Calculated properties

Compound, Space group, System, Method, Result
C10H10Br6IN2P, #12, -, r2SCAN+D4, mean electron mass 0.82 electron masses
SnSb2O6, #162, -, mBJ, mean electron mass 0.41 electron masses
BaSn2Te3 (barium tin telluride), #164, "P-3m1 ordered phase, 17% dissimilar pairs", PBEsol, volume 34.6 Å³ per atom
CsKMg2BiSb, #39, -, HSE06, volume 36.1 Å³ per atom
intermetallic Ni3In4Sn, #99, "+2.25% [110] uniaxial strain, lateral dimensions fixed", PBEsol, "energy relative to the unstrained cell 3.540 meV/atom; uniaxial stress, positive in tension 2.885 GPa"
Ti2GeN, #194, -, WC, density of states within about 0.2 eV of the Fermi level 0.542 states/eV per atom
ordered Cd0.25Zn0.75S0.5Se0.5, #35, -, HSE06, calculated band gap 2.44 eV
ordered Mg0.25Zn0.75CN2, #166, -, PBEsol, shear modulus (Hill average) 30.73 GPa; Young's modulus (Hill average) 84.80 GPa; elastic constant C11 153.0 GPa; elastic constant C12 64.57 GPa; elastic constant C13 79.40 GPa
Ge2Bi2Se5, -, "atomically thin sheet, ε_biax = -0.5% in plane", mTASK, mean electron mass 0.15 electron masses
intermetallic TiAg3, #129, -, PBEsol, density of states within about 0.2 eV of the Fermi level 0.345 states/eV per atom
Ca6SO2F6, #162, -, r2SCAN+D3(BJ), shear modulus (Hill average) 45.99 GPa; Young's modulus (Hill average) 117.6 GPa; elastic constant C11 144.8 GPa; elastic constant C12 64.16 GPa; elastic constant C13 60.76 GPa
Sr2ErPt4Si3 (strontium erbium platinum silicide), #115, -2% equibiaxial strain in (001), PBEsol, calculated band gap 0.00 eV